First-principles data

In the lab, Sr3Ti2O7 (I4/mmm) shows a band gap of 3.2 eV (layered perovskite).
Q: What does HSE give for Ruddlesden–Popper Sr3Ti2O7 in I4/mmm?
A: The calculated band gap is 3.47 eV.

Task: estimate the r²SCAN result for barium magnesium tantalate in P63/mmc.
Answer: bulk modulus 119 GPa

Q: What does r²SCAN give for the (21-30) surface of TiS in P63/mmc?
A: The work function is 3.83 eV.

Q: What does r2SCAN+rVV10 give for Ba1 Tl8 (310) in I4/mmm?
A: The work function is 3.52 eV.

Q: What does r²SCAN give for the (10-10) surface of Nb8Rh in R-3?
A: The surface energy is 2.33 J/m2.

Q: What does GGA-PBEsol give for Ga2 Mn1 in P4/mmm?
A: The density is 7.45 g/cm³, the energy above competing phases is 33 meV/atom and the states at Fermi level is 0.40 per eV per atom.

Q: What does r²SCAN give for ZrNi4Sn in F-43m?
A: The formation energy is -0.36 eV/atom.

Q: What does DD-r2SCANH with spin-orbit coupling give for SrMg2O3 in Immm?
A: The excess of the least direct gap over the band gap by DD-r2SCANH is 0.00 eV.